Simulation summary

amorphous Ga2O3, O atom (neighbours Ga at 1.87 Å (which has 4 O), Ga at 1.89 Å (5 O), Ga at 1.89 Å (4 O); 3.48 Å from the defect) at an O vacancy holding two H (charge 0; as two H on metals; the missing O was bonded to 3 Ga; nearest metals Ga at 1.6 Å, Ga at 1.8 Å, Ga at 2.7 Å, Ga at 2.8 Å and Ga at 3.4 Å) / HSE06 on r2SCAN geometries (remark: such values missed their lab check; a learned potential made the glass) / ¹⁷O NMR quadrupolar coupling parameter C_Q 6.67 MHz / EFG asymmetry parameter η 0.31
amorphous InGaZnO4 of low density (4.75 g/cm³), O atom (bonded to 1 Ga and 2 Zn; 2.88 Å from the defect) at interstitial H (charge -1; as a hydroxyl; nearest metals Ga at 2.4 Å, Ga at 2.5 Å, Zn at 2.5 Å, Zn at 3.2 Å and In at 3.4 Å) / r2SCAN meta-GGA (remark: such values missed their lab check; a learned potential made the glass; metals trap two of the electrons, and in HSE06 such forms are almost never as stable as charge +1; includes a lasting rearrangement of the glass) / ¹⁷O NMR quadrupolar coupling parameter C_Q 5.14 MHz / EFG asymmetry parameter η 0.66
amorphous oxide with a metal composition of In:Ga:Zn = 1:3:6, O atom (bonded to 2 In and 1 Zn; 2.70 Å from the defect) at interstitial H (charge -1; as H on metal; nearest metals Zn at 1.7 Å, In at 1.8 Å, In at 2.7 Å, Zn at 3.3 Å and In at 3.4 Å) / HSE06 on r2SCAN geometries (remark: such values missed their lab check; a learned potential made the glass; usually not the lowest form at this charge) / ¹⁷O NMR quadrupolar coupling parameter C_Q 4.00 MHz
amorphous oxide with a metal composition of In:Ga:Zn = 2:2:1, O atom (bonded to 3 In; 3.27 Å from the defect) at interstitial H (charge -1; as a hydroxyl; nearest metals Zn at 2.4 Å, In at 2.7 Å, In at 2.8 Å, Ga at 2.9 Å and In at 3.1 Å) / HSE06 on r2SCAN geometries (remark: such values missed their lab check; a learned potential made the glass; metals trap two of the electrons, and in HSE06 such forms are almost never as stable as charge +1) / ¹⁷O NMR quadrupolar coupling parameter C_Q 4.44 MHz
amorphous In-Zn mixed oxide with a molar In-to-Zn ratio of 1:1, O atom (bonded to 1 In and 3 Zn; 3.39 Å from the defect) at an O vacancy (charge 0; the missing O was bonded to 4 In; nearest metals In at 1.9 Å, In at 2.1 Å, In at 2.2 Å, In at 2.4 Å and Zn at 3.5 Å) / LAK on r2SCAN geometries (remark: such values missed their lab check; a learned potential made the glass; it may ionize in a larger cell) / ¹⁷O NMR quadrupolar coupling parameter C_Q -0.90 MHz
amorphous oxide with a metal composition of In:Ga:Zn = 2:1:1, O atom (bonded to 3 In and 1 Ga; 2.91 Å from the defect) at interstitial H (charge -1; as a hydroxyl; nearest metals Zn at 2.4 Å, Ga at 2.9 Å, In at 2.9 Å, In at 2.9 Å and In at 3.0 Å) / HSE06 on r2SCAN geometries (remark: such values missed their lab check; a learned potential made the glass; it may ionize in a larger cell; metals trap two of the electrons, and in HSE06 such forms are almost never as stable as charge +1) / ¹⁷O NMR quadrupolar coupling parameter C_Q 1.95 MHz
amorphous oxide with a metal composition of In:Ga:Zn = 2:3:1, O atom (bonded to 1 In, 2 Ga and 1 Zn; to 1 In and 2 Ga without the defect; 2.78 Å from the defect) at an O vacancy (charge +2; the missing O was bonded to 2 In, 1 Ga and 1 Zn; nearest metals Ga at 1.7 Å, Zn at 2.1 Å, In at 2.4 Å, In at 2.5 Å and In at 3.5 Å) / LAK on r2SCAN geometries (remark: such values missed their lab check; a learned potential made the glass; includes a lasting rearrangement of the glass) / ¹⁷O NMR quadrupolar coupling parameter C_Q 2.22 MHz
amorphous oxide with a metal composition of In:Ga:Zn = 1:3:2, O atom (bonded to 3 In and 1 Zn at 2.02 to 2.23 Å), non-defective cell, melt-quench realization 2 / HSE06 on r2SCAN geometries (remark: such values missed their lab check; a learned potential made the glass) / ¹⁷O NMR quadrupolar coupling parameter C_Q -2.29 MHz
amorphous In-Zn oxide (In:Zn = 1:2), O atom (bonded to 3 In and 1 Zn; 3.39 Å from the defect) at an O vacancy holding two H (charge 0; as two H on metals; the missing O was bonded to 4 In; nearest metals In at 2.3 Å, In at 2.6 Å, In at 2.6 Å, In at 2.8 Å and Zn at 3.0 Å) / HSE06 on r2SCAN geometries (remark: such values missed their lab check; a learned potential made the glass) / ¹⁷O NMR quadrupolar coupling parameter C_Q 2.47 MHz
amorphous Ga-Zn mixed oxide with a molar Ga-to-Zn ratio of 1:2, O atom (bonded to 4 Zn; to 1 Ga and 3 Zn without the defect; 2.36 Å from the defect) at an O vacancy holding one H (charge -1; as H on metal; the missing O was bonded to 1 Ga and 3 Zn; nearest metals Zn at 1.5 Å, Zn at 1.6 Å, Zn at 1.8 Å, Zn at 2.0 Å and Zn at 3.3 Å) / LAK on r2SCAN geometries (remark: such values missed their lab check; a learned potential made the glass; metals trap two of the electrons, and in HSE06 such forms are almost never as stable as charge +1) / ¹⁷O NMR quadrupolar coupling parameter C_Q -1.57 MHz